Computed values

DFT-r2SCAN predicts that YSrO2 in P21/m has an energy of formation of -3.11 eV/atom.
DFT-r2SCAN predicts that Ga4O5 in Pnma has an energy of formation of -1.92 eV/atom.
DFT-r2SCAN predicts that strontiofluorite (strontium difluoride) has an energy of formation of -4.24 eV/atom. Experimentally, it has a formation enthalpy of -289 kcal/mol (298 K).
DFT-r2SCAN gives AlIrBa in P4/nmm an energy of formation of -0.59 eV/atom.
r2SCAN+U gives titania-II in Pbcn an energy of formation of -3.30 eV/atom. Experiment gives TiO2 (rutile, P42/mnm) a formation enthalpy of -945 kJ/mol (298.15 K).
DFT-r2SCAN predicts that Cu2FeGaS4 in I-42m has an energy of formation of -0.60 eV/atom.
r2SCAN+U predicts that SnFeMgO4 in P4122 has an energy of formation of -2.14 eV/atom.
DFT-r2SCAN gives Nb7Ru5In6Sn9 in Pmm2 (no spin) an energy of formation of -0.07 eV/atom.
DFT-r2SCAN gives IrCu4O4 in Fmmm an energy of formation of -0.63 eV/atom.
DFT-r2SCAN gives HfAg2O3 in Cm an energy of formation of -1.94 eV/atom.
DFT-r2SCAN gives LaNbSn2 in I41/amd an energy of formation of -0.54 eV/atom.
DFT-r2SCAN predicts that Nb2Fe2LuLaCa2SrAs2N6S in I4mm has an energy of formation of -1.36 eV/atom.